DFT results

| crystal | space group | case | theory | remark | result |
|---|---|---|---|---|---|
| zinc-blende AlAs | - | interstitial Li atom, with the pure elements as reservoirs | r2SCAN with HSE06 band edges | a lower state may be missing; not checked against measurements | formation energy with the Fermi level at midgap -0.50 eV; equilibrium charge state for a mid-gap Fermi level 1 e |
| rutile (O2Ti) | - | substitutional Ga impurity at the Ti site, with the pure elements as reservoirs | rev-vdW-DF2 with HSE06 band edges | not checked against measurements | formation energy with the Fermi level at midgap 4.45 eV; equilibrium charge state for a mid-gap Fermi level -1 e |
| tetragonal BaO3Ti | - | substitutional Si impurity at the Ba site, with the pure elements as reservoirs | rev-vdW-DF2 with HSE06 band edges | the perfect host is probably unstable at 0 K; not checked against measurements | formation energy with the Fermi level at midgap 2.42 eV; equilibrium charge state for a mid-gap Fermi level 2 e |
| zinc-blende GeSi | F-43m | interstitial C, with the pure elements as reservoirs | r2SCAN with HSE06 band edges | a lower state may be missing; not checked against measurements | formation energy with the Fermi level at midgap 3.98 eV; equilibrium charge state for a mid-gap Fermi level 0.00 e |
| zinc-blende SeZn | - | interstitial C atom, with the pure elements as reservoirs | r2SCAN with HSE06 band edges | a lower state may be missing; not checked against measurements | formation energy with the Fermi level at midgap 5.51 eV; equilibrium charge state for a mid-gap Fermi level 0.00 e |
| hexagonal BN | - | substitutional Ce impurity at the B site, with the pure elements as reservoirs | rev-vdW-DF2 with HSE06 band edges | not converged with the cell's size; not checked against measurements | formation energy with the Fermi level at midgap 4.21 eV; equilibrium charge state for a mid-gap Fermi level 0.00 e |
| diamond (C) | - | substitutional Br atom, with the pure elements as reservoirs | rev-vdW-DF2 with HSE06 band edges | not converged with the cell's size; not checked against measurements | formation energy with the Fermi level at midgap 17.91 eV; equilibrium charge state for a mid-gap Fermi level 1 e |
| MgO | Fm-3m | interstitial N atom, with the pure elements as reservoirs | r2SCAN with HSE06 band edges | a lower state may be missing; not checked against measurements | formation energy with the Fermi level at midgap 6.45 eV; equilibrium charge state for a mid-gap Fermi level 0.00 e |
| alpha-Ga2O3 | R-3c | Na on Ga's site, with the pure elements as reservoirs | r2SCAN with HSE06 band edges | not checked against measurements | formation energy with the Fermi level at midgap 3.69 eV; equilibrium charge state for a mid-gap Fermi level -2 e |
| Al7N8Sc | Cm | substitutional Si impurity at the Al site, an ordered alloy, on the 4b site with 4 N neighbours at a mean 1.89 Å, with the pure elements as reservoirs | r2SCAN with HSE06 band edges | not checked against measurements | formation energy with the Fermi level at midgap 0.45 eV; equilibrium charge state for a mid-gap Fermi level 1 e |
| HfZrO4 | P21 | La on Hf's site, an ordered alloy, with the pure elements as reservoirs | r2SCAN with HSE06 band edges | not checked against measurements | formation energy with the Fermi level at midgap 1.91 eV; equilibrium charge state for a mid-gap Fermi level -1 e |
| zinc-blende InP | - | interstitial Ru atom, with the pure elements as reservoirs | HSE06 hybrid DFT | a lower state may be missing; a hybrid suits this metal reservoir poorly; not checked against measurements | formation energy with the Fermi level at midgap 2.60 eV; equilibrium charge state for a mid-gap Fermi level 1 e; E_f(q = +2, EF = E_VBM) 1.60 eV; E_f(q = +1, EF = E_VBM) 1.90 eV; E_f(q = 0, EF = E_VBM) 2.78 eV |
| B-O5Ta2 | C2/c | substitutional Na impurity at the Ta site, with the pure elements as reservoirs | rev-vdW-DF2 with HSE06 band edges | not checked against measurements | formation energy with the Fermi level at midgap 8.55 eV; equilibrium charge state for a mid-gap Fermi level -4 e |
| monoclinic HfO2 | P2_1/c | substitutional Rh impurity at the Hf site, with the pure elements as reservoirs | rev-vdW-DF2 with HSE06 band edges | not checked against measurements | formation energy with the Fermi level at midgap 9.16 eV; equilibrium charge state for a mid-gap Fermi level -1 e |
| alpha-quartz O2Si | - | interstitial Pt atom, with the pure elements as reservoirs | r2SCAN with HSE06 band edges | a lower state may be missing; not checked against measurements | formation energy with the Fermi level at midgap 4.84 eV; equilibrium charge state for a mid-gap Fermi level 0.00 e |
| AsGeSe | Pnna | interstitial H atom, with the pure elements as reservoirs | r2SCAN+rVV10 with HSE06 band edges | a lower state may be missing; not checked against measurements | formation energy with the Fermi level at midgap 0.65 eV; equilibrium charge state for a mid-gap Fermi level 1 e |
| wurtzite AlN | - | substitutional vanadium impurity at the Al site, with the pure elements as reservoirs | rev-vdW-DF2 with HSE06 band edges | not checked against measurements | formation energy with the Fermi level at midgap 2.54 eV; equilibrium charge state for a mid-gap Fermi level 1 e |
| cristobalite-like GeSe2 | I-42d | substitutional F impurity at the Se site, with the pure elements as reservoirs | r2SCAN+rVV10 with HSE06 band edges + a polaron self-interaction correction | not checked against measurements | formation energy with the Fermi level at midgap -1.75 eV; equilibrium charge state for a mid-gap Fermi level 0.00 e |
| Al7BN8 | Cm | W on Al's site, an ordered alloy, on the 4b site with 4 N neighbours at a mean 1.90 Å, with the pure elements as reservoirs | r2SCAN with HSE06 band edges | not checked against measurements | formation energy with the Fermi level at midgap 4.65 eV; equilibrium charge state for a mid-gap Fermi level 2 e |
| InAl7N8 | Cm | Br on N's site, an ordered alloy, on the 2a site with 4 Al neighbours at a mean 1.94 Å, with the pure elements as reservoirs | HSE06 hybrid DFT | a lower state may be missing; not checked against measurements | formation energy with the Fermi level at midgap 2.99 eV; equilibrium charge state for a mid-gap Fermi level 2 e; E_f(q = +2, EF = E_VBM) -1.56 eV |
| B-Nb2O5 | - | substitutional P impurity at the Nb site, with the pure elements as reservoirs | HSE06 hybrid DFT | a hybrid suits this metal reservoir poorly; not checked against measurements | formation energy with the Fermi level at midgap 3.85 eV; equilibrium charge state for a mid-gap Fermi level 0.00 e; E_f(q = +4, EF = E_VBM) -2.13 eV; E_f(q = +2, EF = E_VBM) 0.59 eV; E_f(q = 0, EF = E_VBM) 3.85 eV; E_f(q = -2, EF = E_VBM) 11.64 eV |
| AlAs4In3 | P-43m | substitutional Ru impurity at the Al site, an ordered alloy, with the pure elements as reservoirs | r2SCAN+rVV10 with HSE06 band edges | not checked against measurements | formation energy with the Fermi level at midgap 2.52 eV; equilibrium charge state for a mid-gap Fermi level 1 e |
| zinc-blende CSi | - | substitutional Nb impurity at the Si site, with the pure elements as reservoirs | HSE06 hybrid DFT | a hybrid suits this metal reservoir poorly; not checked against measurements | formation energy with the Fermi level at midgap 2.35 eV; equilibrium charge state for a mid-gap Fermi level 1 e; E_f(q = +1, EF = E_VBM) 1.23 eV |
| In4AsP3 | P-43m | interstitial Mg, an ordered alloy, with the pure elements as reservoirs | rev-vdW-DF2 with HSE06 band edges | a lower state may be missing; not checked against measurements | formation energy with the Fermi level at midgap 0.10 eV; equilibrium charge state for a mid-gap Fermi level 2 e |
| zinc-blende AsGa | F-43m | interstitial K atom, with the pure elements as reservoirs | rev-vdW-DF2 with HSE06 band edges | a lower state may be missing; not checked against measurements | formation energy with the Fermi level at midgap 2.31 eV; equilibrium charge state for a mid-gap Fermi level 1 e |
| cubic Sc2O3 | Ia-3 | interstitial C, with the pure elements as reservoirs | r2SCAN with HSE06 band edges | a lower state may be missing; not checked against measurements | formation energy with the Fermi level at midgap 4.87 eV; equilibrium charge state for a mid-gap Fermi level 2 e |
| GaInO4Zn | R3m | substitutional Bi impurity at the In site, with the pure elements as reservoirs | r2SCAN with HSE06 band edges | not checked against measurements | formation energy with the Fermi level at midgap 2.02 eV; equilibrium charge state for a mid-gap Fermi level 1 e |
| wurtzite CdSe | - | substitutional Na impurity at the Cd site, with the pure elements as reservoirs | r2SCAN+rVV10 with HSE06 band edges | not checked against measurements | formation energy with the Fermi level at midgap 0.20 eV; equilibrium charge state for a mid-gap Fermi level -1 e |
| tetragonal PbTiO3 | P4mm | interstitial Ru, with the pure elements as reservoirs | rev-vdW-DF2 with HSE06 band edges | a lower state may be missing; not checked against measurements | formation energy with the Fermi level at midgap 2.83 eV; equilibrium charge state for a mid-gap Fermi level 0.00 e |
| cubic BP | - | substitutional Co impurity at the B site, with the pure elements as reservoirs | HSE06 hybrid DFT | a hybrid suits this metal reservoir poorly; not checked against measurements | formation energy with the Fermi level at midgap 2.96 eV; equilibrium charge state for a mid-gap Fermi level 0.00 e; E_f(q = +1, EF = E_VBM) 2.42 eV; E_f(q = 0, EF = E_VBM) 2.96 eV; E_f(q = -1, EF = E_VBM) 4.01 eV |
| Al5O12Y3 garnet | - | substitutional Sb impurity at the Y site, with the pure elements as reservoirs | rev-vdW-DF2 with HSE06 band edges | not checked against measurements | formation energy with the Fermi level at midgap 7.12 eV; equilibrium charge state for a mid-gap Fermi level 0.00 e |
| cubic perovskite O3SrTi | - | substitutional Ge impurity at the Ti site, with the pure elements as reservoirs | HSE06 hybrid DFT | a hybrid suits this metal reservoir poorly; not checked against measurements | formation energy with the Fermi level at midgap 4.86 eV; equilibrium charge state for a mid-gap Fermi level 0.00 e; E_f(q = 0, EF = E_VBM) 4.86 eV |